When HgMg3O4 in P-43m, No. 215 is calculated with DFT-LDA, the calculated band gap is 1.23 eV.

When W3MoO12 in Cm, No. 8 is calculated with PBE0, the calculated band gap is 3.29 eV.

We ran DFT-LDA on AgRbS in P63/mmc, No. 194 and found that its calculated band gap is 0.27 eV.

When NbAgGa2 in P4/mmm is calculated with hybrid DFT (HSE06), the calculated band gap is 0.00 eV.

When Au2Al3 in P-3m1 (on the lattice of Pt2Al3) is calculated with hybrid DFT (HSE06), the calculated band gap is 0.00 eV.

We ran hybrid DFT (HSE06) on GaAl2LaN4 in Pmm2, No. 25 and found that its calculated band gap is 1.95 eV.

We ran hybrid DFT (HSE06) on Ga4P2AsSb in P3m1, No. 156 and found that its calculated band gap is 0.28 eV.

When SnHgK2Se4 in I-42m, No. 121 (pressure: 1 GPa) is calculated with LC-ωPBE, the calculated band gap is 7.05 eV. Measurements on SnHgK2Se4 (tetragonal) at ambient pressure find a band gap of 2.01 eV.

We ran DSH on CsRbAuP in P21/m and found that its calculated band gap is 1.88 eV.

When Zn2BeSe3 in Imm2, No. 44 (using the BeZn2S3 cell parameters) is calculated with BLYP+U, the calculated band gap is 2.48 eV.

We ran hybrid DFT (HSE06) on ZrSrP2O8 in P-3, No. 147 and found that its calculated band gap is 5.51 eV.

When Ta2NbAsP2 in Amm2 (-2% uniaxial strain along [001]) is calculated with LAK, the calculated band gap is 0.00 eV.